DFT results

Calculations on vanadium nickel silicide (VNi6Si) (No. 123) with PET-OMat-S (machine-learned potential) yield a V/N of 10.9 Å^3/atom.

With DFT-r2SCAN, we obtain for Fe13Ga3 (Amm2) (at 2.5 GPa) a V/N of 11.9 Å^3/atom.

Calculations on the Ag-Au-Al compound Ag2AuAl (No. 123) with DFT-r2SCAN yield a Debye temperature from elastic constants of 220.4 K.

With DFT-r2SCAN, we obtain for InGa3Sb2As2 (R3m) (at 8 GPa) a V/N of 24.5 Å^3/atom.

With r²SCAN+D3(BJ), we obtain for hafnium niobium tin sulfide (Hf2NbSnS8) (No. 10) (under uniaxial strain of +2% in the [001] direction, other dimensions fixed) a theoretical band gap Eg of 0.00 eV.

Calculations on the V-Al compound V2Al (No. 139) with DFT-PBEsol (remark: without LO-TO splitting) yield a highest Γ-point phonon frequency of 353 cm⁻¹.

With HISS, we obtain for tantalum arsenide (TaAs) (No. 109) (under uniaxial strain of +2% in the [100] direction, other dimensions fixed) a theoretical band gap Eg of 0.00 eV.

With BEEF-vdW, we obtain for ZrCrGe (I4/mmm) (on the lattice of ZrVGe) a density of states within about 0.2 eV of the Fermi energy of 0.770 states/eV per atom, a spin polarisation near the Fermi level of 17.88 % and a largest atomic spin magnetic moment of 0.249 μ_B.

With r²SCAN+D4, we obtain for ordered Mg0.5Cd0.5S (No. 123) a theoretical lowest direct band-gap energy E_dir of 2.040 eV.

Calculations on ordered GaSe0.5S0.5 (No. 187) with PBE0@PBE yield a theoretical lowest direct band-gap energy E_dir of 2.724 eV.

Calculations on BaHfSb2O8 (No. 12) with MACE-MPA-0 (machine-learned potential) yield an incompressibility of 41 GPa.

With DFT-r2SCAN, we obtain for the Mn-Fe-Pt-Ni compound MnFe2PtNi2 (No. 12) a formation energy from the elements of -0.22 eV/atom.

Calculations on the V-Pt-Zn compound VPt3Zn2 (No. 123) (+1.6% equibiaxial strain in (001)) with PBEsol+DMFT yield a largest lasting magnetic moment of any d shell in the paramagnetic regime of 0.599 μ_B, a largest instantaneous d-shell magnetic moment of 2.014 μ_B and a quasi-particle mass in units of the bare band mass of 1.373.

With DFT-HSE06, we obtain for magnesium hafnium tin oxide (Mg2Hf2SnO8) (No. 12) a theoretical band gap Eg of 5.41 eV.

With DFT-r2SCAN, we obtain for yttrium cobalt palladium carbide (Y2CoPdC) (No. 123) (+2% equibiaxial strain in (001)) a V/N of 18.2 Å^3/atom.

With DFT-PBEsol, we obtain for the Fe-In compound Fe2In3 (No. 164) a cell length a of 4.435 angstrom, a unit-cell parameter c of 5.346 angstrom, a mass per unit volume of 8.319 g cm⁻³, a mean distance to the closest neighbouring atom of 2.574 angstrom, a min. In–1NN distance of 2.562 angstrom and a longest center-to-vertex distance in the In coordination polyhedron of 3.255 angstrom.

Calculations on ZrGeO4 (I41/a) (+2.25% shear strain between [100] and [001]) with DFT-PBEsol (remark: doubtful) yield an average electron effective mass of 0.86 m0.

Calculations on the Ag-Al compound Ag7Al (No. 139) with PET-OMAD-S (machine-learned potential) yield a formation energy from the elements of -0.04 eV/atom.

Calculations on aluminum indium arsenide (Al2InAs3) (No. 36) (under uniaxial strain of +1.5% in the [001] direction, other dimensions fixed) with DFT-PBEsol yield a theoretical band gap Eg of 0.98 eV.

Calculations on ordered PtGe0.5Sn0.5 (No. 38) with DFT-r2SCAN yield a density of states within about 0.4 eV of the Fermi energy of 0.392 states/eV per atom and an energy relative to the Pmmn ordering of 32.97 meV/atom.

With DFT-PBEsol, we obtain for calcium yttrium selenide (CaYSe2) (No. 194) a mass per unit volume of 4.930 g cm⁻³, a mean distance to the closest neighbouring atom of 2.874 angstrom, a cell length a of 4.016 angstrom, a unit-cell parameter c of 13.84 angstrom and a minimum Y–neighbor distance d_min of 2.854 angstrom.

With PET-OMat-S (machine-learned potential), we obtain for Hg4Sn4S2Te5Se (No. 10) an isotropic shear modulus μ (Hill approximation) of 5.76 GPa, an isotropic Young's modulus in the Voigt–Reuss–Hill (VRH) scheme of 16.57 GPa, a Voigt-Reuss-Hill Poisson ratio ν_VRH of 0.439, a longitudinal sound velocity vl (polycrystalline) of 2.641 km s⁻¹, a polycrystalline transverse sound velocity of 0.872 km s⁻¹ and a Debye temperature from elastic constants of 97.04 K.

Calculations on Hf3Zr3PtSb2 (P-62m) (+2% biaxial strain in the (0001) plane, other dimensions held) with DFT-HSE06 yield a theoretical band gap Eg of 0.00 eV.

Calculations on Hf2SnS5Te (No. 156) with rev-vdW-DF2 yield a density of states within about 0.2 eV of the Fermi energy of 0.153 states/eV per atom.